Calculated properties

Cd15Be4InS20 in P1, triclinic by r2SCANh → magnetization M 0.00 Bohr magnetons per atom